Ir in Fm3̄m, interstitial F diffusion
functional: PBEsol + harmonic transition-state theory on rescaled r²SCAN geometries and vibrations
remark: not checked against measurements; most of the impurity would be trapped at vacancies, so a measured diffusivity would be lower
log10 of the diffusivity in m²/s (100 °C): -23.0
log10 of the diffusivity in m²/s (400 °C): -15.4
log10 of the diffusivity in m²/s (800 °C): -11.9
activation energy of diffusion (Arrhenius slope at 400 °C): 1.26 eV
log10 of the diffusion prefactor D0 in m²/s (400 °C): -6.0

Ni₂Al₃ in P3̄m1, Al vacancy, Wyckoff position 1a of Al
functional: LAK + defect scattering theory
remark: not checked against measurements
residual resistivity in the dilute limit (averaged over directions): 17.2 μΩ cm per at.%

α-Al2O3 in R-3c, Sn on Al's site, charge 0, spin 1/2, about C3 symmetry, nucleus: O with 4 Al at 1.86 to 2.01 Å, 3.2 Å from the atom with the most spin, mean of 3 alike
functional: r²SCAN on HSE06 geometries
remark: this charge is never the stable one; in a test radical the isotropic part was over 25% off the all-electron value
isotropic ¹⁷O hyperfine coupling a: -8.11 MHz
axial ¹⁷O hyperfine coupling b (A∥ = a + 2b): -1.19 MHz

Si-I, substitutional B impurity, charge state -1
functional: DFT (PBEsol)
on-site force constant of B (in any direction): 13.1 eV/Å²

IrAl in Pm3̄m, random distribution of iridium vacancies, concentration 12% on the iridium sublattice, 6.1 per 100 sites overall
functional: DFT (PBEsol)
density of states at the Fermi level: 0.19 states/(eV atom)

perovskite YScO3, stress-free, space group Pnma, pseudocubic axes a ≤ b ≤ c, single domain at 0 K and fixed strain
functional: DFT (LDA)
remark: not checked against measurements
permittivity between fields of ±1 MV/cm (along c): 30.8
polarization induced by 1 MV/cm (along c): 2.64 μC/cm²
energy density stored at 1 MV/cm (along c): 1.32 J/cm³

exchange reaction Rh(CH₂CHCH₂)₃(g) + Al(CH₃)₂Cl(g) → Rh(CH₂CHCH₂)₂Cl(g) + Al(CH₂CHCH₂)(CH₃)₂(g)
functional: ωB97X-D3(BJ)
Rh-C distance (reacting bond in the first reactant): 2.13 Å
Rh-C Mayer bond order (reacting bond in the first reactant): 1.77
Hirshfeld charge on the Rh in the first reactant: 0.39 e
Al-Cl distance (reacting bond in the second reactant): 2.11 Å
Al-Cl Mayer bond order (reacting bond in the second reactant): 1.14
Hirshfeld charge on the Al in the second reactant: 0.58 e

gas-phase dissociative ionization e⁻ + GaCl2(OPh) → GaCl(OPh)⁺ (rearranged) + Cl + 2 e⁻
functional: B2GP-PLYP-D3(BJ)//ωB97X-D3(BJ)
remark: not checked against measurements
thermochemical threshold energy at 0 K: 11.57 eV

polar orthorhombic (Pca21) ZrO2 with Ce on 6.25% of the cation sites, (111) film at -1% biaxial strain, one quasi-random Zr30Ce2O64 cell, single domain, axis 1 the long one and 3 along the polarization as counted from fluorite
functional: DFT (r2SCAN)
remark: not checked against measurements
elastic constant C44: 84 GPa
elastic constant C55: 83 GPa
elastic constant C66: 119 GPa

non-crystalline In–Ga–Zn oxide with [In]:[Ga]:[Zn] = 2:2:1, In atom (with a share of the trapped electrons; neighbours O at 2.07, 2.12, 2.32 and 2.51 Å; nearest metal In at 2.74 Å; 2.64 Å from the defect) at interstitial H (charge -1; as a hydroxyl; nearest metals In at 2.6 Å, Ga at 2.7 Å, In at 2.8 Å, In at 2.9 Å and In at 2.9 Å)
functional: HSE06 on r²SCAN geometries
remark: such values missed their lab check, which had only other elements; a learned potential made the glass; the structure isn't a minimum in HSE06; metals trap two of the electrons, and in HSE06 such forms are almost never as stable as charge +1; includes a lasting rearrangement of the glass
quadrupole coupling C_Q of ¹¹⁵In: -496 MHz
field-gradient asymmetry η: 0.34

the reaction CHNH* → CNH* + H* on Al/Sc-terminated Al3Sc(111)
functional: RPBE//rev-vdW-DF2
activation barrier from the adsorbed reactant: 1.65 eV

gaseous IrI2, name: iridium diiodide
functional: ωB97M-V without VV10//ωB97X-D3(BJ)
remark: not checked against measurements
mean static electronic polarizability: 18.3 Å³

electron-impact fragmentation of BiCl₂ gas into the cation BiCl⁺ and the atomic anion Cl⁻
functional: CCSD(T)//ωB97X-D3(BJ)
remark: not checked against measurements
thermochemical threshold energy at 0 K: 7.30 eV

sinoite (Si₂ON₂), B at the Si position
functional: hybrid DFT (HSE06)
remark: a lower state may be missing; the host's gap may be too narrow; not checked against measurements
transition level above valence band (+1/0): 0.21 eV
transition level below conduction band (+1/0): 6.38 eV
transition level above valence band (0/-1): 1.06 eV
transition level below conduction band (0/-1): 5.54 eV

polar orthorhombic (Pca21) Hf₀.₅Zr₀.₅O₂ with Ge on 6.25% of the cation sites, (111) thin film, +1% epitaxial strain, one Hf₁₅Zr₁₅Ge₂O₆₄ SQS supercell, lowest unconstrained path found for ferroelectric switching of 32 f.u.
functional: DFT (LDA)
remark: not checked against measurements; the saddle is unconfirmed
switching barrier: 17.4 meV per formula unit

a free-standing (011) film of 8 cation layers cut from polar orthorhombic (Pca21) Hf0.5Zr0.5O2, polar axis c, Hf and Zr in alternate planes, 1×2 cell, with 1 × (F⁻ added on the positive face and O replaced by F on the negative face) per 75 Å² cell
functional: r²SCAN+rVV10
remark: not checked against measurements
mean cation Bader charge in cation layer 1 (counted from the polarization's positive face): 2.63 e
mean cation Bader charge in cation layer 2 (counted from the polarization's positive face): 2.65 e
mean cation Bader charge in cation layer 3 (counted from the polarization's positive face): 2.66 e
mean cation Bader charge in cation layer 4 (counted from the polarization's positive face): 2.67 e
mean cation Bader charge in cation layer 5 (counted from the polarization's positive face): 2.67 e
mean cation Bader charge in cation layer 6 (counted from the polarization's positive face): 2.67 e